Simulation summary

According to PBEsol, a (110)-oriented film of ZrAuZn2 (~9 Å thick) has a workfunction of 4.35 eV. At the HSE06 level, a Hf3P(0 1 0) slab (space group Cmcm) (5.1 Å thick film) shows a workfunction of 4.07 eV.